First-principles data

PdSeS [Pca2_1, orthorhombic], -3% [010] uniaxial strain by rev-vdW-DF2 → d_max from Pd to its first coordination shell 2.486 Å, average Poisson strain 0.536 %